Computed values

In4Cu3 (#65) by TPSS → calculated band gap 0.0 eV
ordered PtSi0.25Ge0.75 (#25), keeping the Sn4SiGe3 lattice by HSE06 → calculated band gap 0.0 eV
Al5N2P2Sb (R3m), on the lattice of Ga5N2P2Sb by r2SCAN → calculated band gap 0.0 eV
NbSr2O4 (#139) by vdW-DF-cx → calculated band gap 0.0 eV
epsilon-Cu3Sn (Pmmn), -3.6% biaxial strain in the (010) plane, other dimensions held by PBEsol → calculated band gap 0.0 eV [expt.: unstrained Cu3Sn (phase not stated): band gap = 0 eV (a metal, no gap)]
SrRh2B2N (I4/mmm) by PBEsol → calculated band gap 0.0 eV
ordered In0.25Ga0.75P0.75Sb0.25 (#160), +1% equibiaxial strain in (0001) by GAM → calculated band gap 0.0 eV
damiaoite (In2Pt), [110], [001] shear strain component = +1.5% by N12 → calculated band gap 0.0 eV
NaClF2 (#12) by r2SCAN0 → calculated band gap 5.5 eV
CuBSSe (#9) by PBEsol+U → calculated band gap 1.8 eV
TiPd7 (Fm-3m) by HSE06 → calculated band gap 0.0 eV
Y4Te3SeS3 (#5) by PBEsol → calculated band gap 1.3 eV